First-principles data

With DFT (r2SCAN), we obtain for 119Sn Mössbauer spectroscopy of MnPt3Sn4Sr2 (P-4m2) a mean isomer shift against CaSnO3 or SnO2 of 1.71 mm/s.